Computed values

compound & space group & functional & remark & formation energy [eV/atom] \\
\hline
Sr3V2O8 & R-3m & LAK & doubtful: it includes the strain energy of another functional's geometry & -3.21 \\